First-principles data

crystal; symmetry; system; functional; remark; result
GeSb2Te4; -; two-dimensional crystal; r2SCAN+rVV10; doubtful; electron affinity (EA) 4.10 eV
Cd3SSeTe; Imm2; (100) surface, 8.9 Å film; PBE; -; calculated energy gap 1.14 eV